Calculated properties

* zincblende BP (space group F-43m), O_P, off-centre O configuration with q = -1, phonon–electron scattering omitted: PBEsol (partly with r²SCAN force constants) + T-matrix and Boltzmann transport (remark: the same calculation in r2SCAN missed its lab check on dopants that give free carriers; from a small supercell, whose images affect the defect strongly) lattice thermal conductivity at 300 K (1e17 defects/cm³) 492 W/(m K), lattice thermal conductivity at 300 K (1e18 defects/cm³) 461 W/(m K), lattice thermal conductivity at 300 K (1e19 defects/cm³) 328 W/(m K), lattice thermal conductivity at 300 K (1e20 defects/cm³) 146 W/(m K), lattice thermal conductivity at 300 K (1e21 defects/cm³) 48.9 W/(m K)
* zincblende InP (space group F-43m), Co_In, defect conc. 1E20/cm3, q = -1, 3 unpaired e⁻, excl. free-carrier scattering: HSE06 (partly with r²SCAN force constants) + T-matrix and Boltzmann transport (remark: the same calculation in r2SCAN missed its lab check on dopants that give free carriers; leaves out scattering by the defect's spin or reorientation) lattice thermal conductivity at 300 K (with only the defect's mass change) 47.2 W/(m K)
* 3C-SiC, Ga_C, N_defect = 1e20 cm^-3, charge state -1, free-carrier scattering omitted: HSE06 (partly with r²SCAN force constants) + T-matrix and Boltzmann transport (remark: the same calculation in r2SCAN missed its lab check on dopants that give free carriers; the defect's scattering is probably a little low; may not be converged in the phonon mesh) lattice thermal conductivity at 300 K (free paths limited by boundaries to 20 nm) 28.6 W/(m K), lattice thermal conductivity at 300 K (free paths limited by boundaries to 100 nm) 59.7 W/(m K), lattice thermal conductivity at 300 K (free paths limited by boundaries to 1000 nm) 97.3 W/(m K)
* beta-Ga2O3 (space group C2/m), B_Ga, tetrahedrally coordinated Ga site, neutral charge state, B displaced off-site after relaxation, orientational average: PBEsol (partly with r²SCAN force constants) + T-matrix and Boltzmann transport (remark: the same calculation in r2SCAN missed its lab check) lattice thermal conductivity at 300 K (1e17 defects/cm³) 17.0 W/(m K), lattice thermal conductivity at 300 K (1e18 defects/cm³) 16.9 W/(m K), lattice thermal conductivity at 300 K (1e19 defects/cm³) 16.6 W/(m K), lattice thermal conductivity at 300 K (1e20 defects/cm³) 14.4 W/(m K), lattice thermal conductivity at 300 K (1e21 defects/cm³) 8.37 W/(m K)